neutral Ti atom interacting with a neutral Nb atom in vacuum, spin treatment: unrestricted, state: lowest found / scalar-relativistic r2SCAN / ⟨S²⟩ at 2 Å 3.94
neutral Rh atom interacting with a neutral Pb atom in vacuum, spin treatment: unrestricted, state: lowest found / scalar-relativistic r2SCAN / ⟨S²⟩ at 1.5 Å 0.76 / ⟨S²⟩ at 1.6 Å 0.75 / ⟨S²⟩ at 1.8 Å 0.76 / ⟨S²⟩ at 2 Å 0.76 / ⟨S²⟩ at 2.2 Å 0.78 / ⟨S²⟩ at 2.4 Å 0.88
neutral Li atom interacting with a neutral C atom in vacuum, spin treatment: unrestricted, state: lowest found / scalar-relativistic r2SCAN / ⟨S²⟩ at 0.25 Å 0.76 / ⟨S²⟩ at 0.3 Å 0.76 / ⟨S²⟩ at 0.35 Å 0.76 / ⟨S²⟩ at 0.4 Å 0.76 / ⟨S²⟩ at 0.45 Å 0.76 / ⟨S²⟩ at 0.5 Å 0.76
neutral Be atom interacting with a neutral Sc atom in vacuum, spin treatment: unrestricted, state: lowest found / scalar-relativistic r2SCAN / ⟨S²⟩ at 0.7 Å 0.76 / ⟨S²⟩ at 0.8 Å 0.76 / ⟨S²⟩ at 0.9 Å 0.76 / ⟨S²⟩ at 1 Å 0.76 / ⟨S²⟩ at 1.1 Å 0.76 / ⟨S²⟩ at 1.2 Å 0.77
neutral Si atom interacting with a neutral Pb atom in vacuum, spin treatment: unrestricted, state: lowest found / scalar-relativistic r2SCAN / ⟨S²⟩ at 1.2 Å 0.00 / ⟨S²⟩ at 1.3 Å 0.00 / ⟨S²⟩ at 1.4 Å 0.00 / ⟨S²⟩ at 1.5 Å 0.00 / ⟨S²⟩ at 1.6 Å 0.00 / ⟨S²⟩ at 1.8 Å 0.00
neutral Si atom interacting with a neutral Cd atom in vacuum, spin treatment: unrestricted, state: lowest found / scalar-relativistic r2SCAN / ⟨S²⟩ at 1.1 Å 2.01 / ⟨S²⟩ at 1.2 Å 2.01 / ⟨S²⟩ at 1.3 Å 2.01 / ⟨S²⟩ at 1.4 Å 2.01 / ⟨S²⟩ at 1.5 Å 2.01 / ⟨S²⟩ at 1.6 Å 2.01
neutral Li atom interacting with a neutral Sr atom in vacuum, spin treatment: unrestricted, state: lowest found / scalar-relativistic r2SCAN / ⟨S²⟩ at 2.4 Å 0.99 / ⟨S²⟩ at 2.6 Å 1.00 / ⟨S²⟩ at 2.8 Å 0.78 / ⟨S²⟩ at 3 Å 0.78
neutral Mg atom interacting with a neutral Zn atom in vacuum, spin treatment: unrestricted, state: lowest found / scalar-relativistic r2SCAN / ⟨S²⟩ at 3 Å 0.00
neutral Ne atom interacting with a neutral W atom in vacuum, spin treatment: unrestricted, state: lowest found / scalar-relativistic r2SCAN / ⟨S²⟩ at 0.25 Å 2.04 / ⟨S²⟩ at 0.3 Å 2.02 / ⟨S²⟩ at 0.35 Å 2.00 / ⟨S²⟩ at 0.4 Å 2.00 / ⟨S²⟩ at 0.45 Å 2.00 / ⟨S²⟩ at 0.5 Å 2.01
an isolated pair of neutral Ar and V atoms, lowest electronic state found, spin-unrestricted / scalar-relativistic r2SCAN / ⟨S²⟩ at 1.1 Å 8.76 / ⟨S²⟩ at 1.2 Å 3.76 / ⟨S²⟩ at 1.3 Å 8.76 / ⟨S²⟩ at 1.4 Å 8.76 / ⟨S²⟩ at 1.5 Å 8.76 / ⟨S²⟩ at 1.6 Å 8.76
neutral Cu atom interacting with a neutral I atom in vacuum, spin treatment: unrestricted, state: lowest found / scalar-relativistic r2SCAN / ⟨S²⟩ at 1.3 Å 0.00 / ⟨S²⟩ at 1.4 Å 0.00 / ⟨S²⟩ at 1.5 Å 0.00 / ⟨S²⟩ at 1.6 Å 0.00 / ⟨S²⟩ at 1.8 Å 0.00 / ⟨S²⟩ at 2 Å 0.00
neutral Mo atom interacting with a neutral Ba atom in vacuum, spin treatment: unrestricted, state: lowest found / scalar-relativistic r2SCAN / ⟨S²⟩ at 2.4 Å 6.35 / ⟨S²⟩ at 2.6 Å 6.60
neutral B atom interacting with a neutral Mg atom in vacuum, spin treatment: unrestricted, state: lowest found / scalar-relativistic r2SCAN / ⟨S²⟩ at 2.2 Å 1.26
an isolated pair of neutral Ba and La atoms, lowest electronic state found, spin-unrestricted / scalar-relativistic r2SCAN / ⟨S²⟩ at 1.4 Å 8.76 / ⟨S²⟩ at 1.5 Å 8.76 / ⟨S²⟩ at 1.6 Å 8.76 / ⟨S²⟩ at 1.8 Å 3.76 / ⟨S²⟩ at 2 Å 3.76 / ⟨S²⟩ at 2.2 Å 3.77
neutral Ba atom interacting with a neutral Ta atom in vacuum, spin treatment: unrestricted, state: lowest found / scalar-relativistic r2SCAN / ⟨S²⟩ at 0.9 Å 0.76 / ⟨S²⟩ at 1 Å 0.76 / ⟨S²⟩ at 1.1 Å 0.76 / ⟨S²⟩ at 1.2 Å 3.76 / ⟨S²⟩ at 1.3 Å 3.76 / ⟨S²⟩ at 1.4 Å 3.76
neutral P atom interacting with a neutral Cr atom in vacuum, spin treatment: unrestricted, state: lowest found / scalar-relativistic r2SCAN / ⟨S²⟩ at 0.2 Å 0.77 / ⟨S²⟩ at 0.25 Å 0.80 / ⟨S²⟩ at 0.3 Å 0.75 / ⟨S²⟩ at 0.35 Å 0.75 / ⟨S²⟩ at 0.4 Å 0.75 / ⟨S²⟩ at 0.45 Å 0.76
neutral Ti atom interacting with a neutral Cu atom in vacuum, spin treatment: unrestricted, state: lowest found / scalar-relativistic r2SCAN / ⟨S²⟩ at 1.8 Å 3.77 / ⟨S²⟩ at 2 Å 3.77
an isolated pair of neutral H and I atoms, lowest electronic state found, spin-unrestricted / scalar-relativistic r2SCAN / ⟨S²⟩ at 0.05 Å 0.00 / ⟨S²⟩ at 0.07 Å 0.00 / ⟨S²⟩ at 0.1 Å 0.00 / ⟨S²⟩ at 0.125 Å 0.00 / ⟨S²⟩ at 0.15 Å 0.00 / ⟨S²⟩ at 0.2 Å 0.00
neutral Mg atom interacting with a neutral Ta atom in vacuum, spin treatment: unrestricted, state: lowest found / scalar-relativistic r2SCAN / ⟨S²⟩ at 0.25 Å 3.75 / ⟨S²⟩ at 0.3 Å 3.75 / ⟨S²⟩ at 0.35 Å 3.75 / ⟨S²⟩ at 0.4 Å 3.75 / ⟨S²⟩ at 0.45 Å 3.76 / ⟨S²⟩ at 0.5 Å 3.76
neutral V atom interacting with a neutral Pd atom in vacuum, spin treatment: unrestricted, state: lowest found / scalar-relativistic r2SCAN / ⟨S²⟩ at 0.25 Å 0.75 / ⟨S²⟩ at 0.3 Å 0.76 / ⟨S²⟩ at 0.35 Å 0.76 / ⟨S²⟩ at 0.4 Å 0.75 / ⟨S²⟩ at 0.45 Å 0.75 / ⟨S²⟩ at 0.5 Å 0.75
neutral Fe atom interacting with a neutral Rh atom in vacuum, spin treatment: unrestricted, state: lowest found / scalar-relativistic r2SCAN / ⟨S²⟩ at 0.25 Å 3.76 / ⟨S²⟩ at 0.3 Å 0.75 / ⟨S²⟩ at 0.35 Å 3.75 / ⟨S²⟩ at 0.4 Å 3.75 / ⟨S²⟩ at 0.45 Å 3.76 / ⟨S²⟩ at 0.5 Å 3.76
an isolated pair of neutral Ca and Rh atoms, lowest electronic state found, spin-unrestricted / scalar-relativistic r2SCAN / ⟨S²⟩ at 2 Å 0.76
neutral Sc atom interacting with a neutral Te atom in vacuum, spin treatment: unrestricted, state: lowest found / scalar-relativistic r2SCAN / ⟨S²⟩ at 2 Å 0.76 / ⟨S²⟩ at 2.2 Å 0.76
neutral S atom interacting with a neutral Ag atom in vacuum, spin treatment: unrestricted, state: lowest found / scalar-relativistic r2SCAN / ⟨S²⟩ at 2 Å 0.76 / ⟨S²⟩ at 2.2 Å 0.76